According to PBE, ordered Hf0.75Zr0.25N in C2/m, no. 12 (-1% biaxial strain in the (010) plane) has a V/N of 11.6 A^3/atom.